With r²SCAN, we obtain for IrSbAs in P2_1/c a shortest Ir–As bond length of 2.53 angstrom and a shortest Ir–Sb bond length of 2.59 angstrom.

With r²SCAN, we obtain for SrCa2GeO in P4/mmm a shortest Ca–O bond length of 2.38 angstrom, a shortest Sr–O bond length of 2.48 angstrom and a shortest Sr–Ge bond length of 3.37 angstrom.

With r²SCAN, we obtain for TiTa2B6 in P6/mmm a minimum B–B interatomic distance of 1.76 angstrom, a shortest Ti–B bond length of 2.40 angstrom and a shortest Ta–B bond length of 2.42 angstrom.

With r²SCAN, we obtain for Ba2Sr3Ga4 in P2_1/c a minimum Ga–Ga interatomic distance of 2.43 angstrom, a shortest Sr–Ga bond length of 3.31 angstrom and a shortest Ba–Ga bond length of 3.47 angstrom.

Calculations on V2Pd9Te in P4/mmm with r²SCAN yield a shortest V–Pd bond length of 2.70 angstrom, a minimum Pd–Pd interatomic distance of 2.73 angstrom and a shortest Pd–Te bond length of 2.77 angstrom.

With r²SCAN, we obtain for FeCo5 in P-1 a minimum Co–Co interatomic distance of 2.42 angstrom and a shortest Fe–Co bond length of 2.42 angstrom.

With r2SCAN+U+rVV10, we obtain for TlZnCrCl6 in P312 a shortest Cr–Cl bond length of 2.36 angstrom, a shortest Zn–Cl bond length of 2.45 angstrom and a shortest Tl–Cl bond length of 3.14 angstrom.

Calculations on BiMn2Se4 in Cmcm with r²SCAN yield a shortest Mn–Se bond length of 2.53 angstrom and a shortest Bi–Se bond length of 2.85 angstrom.

Calculations on CoIr2Al3 in P4/mmm with r²SCAN yield a shortest Co–Al bond length of 2.48 angstrom and a shortest Ir–Al bond length of 2.58 angstrom.

Calculations on MgVCoRu in F-43m with r²SCAN yield a shortest Mg–Co bond length of 2.56 angstrom, a shortest Mg–Ru bond length of 2.56 angstrom and a shortest V–Co bond length of 2.56 angstrom.

With r²SCAN, we obtain for DyPS4 in I4_1/acd a shortest P–S bond length of 2.03 angstrom and a shortest Dy–S bond length of 2.81 angstrom.

Calculations on Zr2Ru5Si3 in Cmc2_1 with r²SCAN yield a shortest Ru–Si bond length of 2.35 angstrom, a shortest Zr–Si bond length of 2.72 angstrom and a shortest Zr–Ru bond length of 2.78 angstrom.